Formula; Symmetry; Case; Method; Result
OsBiSe; P2_1/c, #14; (010) surface plane, 6.4 Å thick film; TPSS; ionization potential (IP) 4.45 eV
CrAsTe; Pca2_1, #29; (100) surface plane, 12.6 Å thick film; PBEsol+DMFT; "largest long-lived d-shell local moment in the paramagnetic state 3.564 μ_B; largest equal-time local magnetic moment of any d shell 3.752 μ_B"
RhCu2; P-3m1, #164; cobalt dopant on a rhodium site (CoRh), substitution level 1/9; HSEsol; "density of states within about 0.4 eV of the Fermi energy 0.357 states/eV per atom; spin polarization near the Fermi level -16.78 %; total magnetization of the cell 4.026 μ_B; maximum spin magnetic moment on a single atom 2.283 μ_B"
SrZnCl4; I41/a; (001) surface, 14.3 Å film; DFT-HSE06; calculated energy gap 5.90 eV
MgZnSi2O6; C2/c, #15; (001) surface plane, 9.9 Å thick film; DFT-HSE06; ionization potential (IP) 7.60 eV
Sc2BiSbTe6; P1, #1; arsenic dopant on a tellurium site (AsTe) (site 4 of 6), substitution level 1/18; r2SCAN+D3(BJ); "cell length a 4.236 Å; b 4.237 Å; unit-cell edge length c 20.74 Å; average bond length at the dopant site (3 nearest neighbors) 2.663 Å; ΔV/V (per-atom volumes) -0.540 %"
LaVNiP2; I-4m2, #119; calcium dopant on a lanthanum site (Ca_{La}), substitution level 1/5; PET-OMat-S (machine-learned potential); substitution energy 0.70 eV
Fe11Ge5; Pm-3m, #221; neutral missing germanium atom (VGe) (site 1 of 3), supercell size: 32 atoms; r2SCAN+rVV10; "density of states within about 0.4 eV of the Fermi energy 0.668 states/eV per atom; spin polarization near the Fermi level -43.85 %; total magnetization of the cell 53.93 μ_B; maximum spin magnetic moment on a single atom 2.826 μ_B"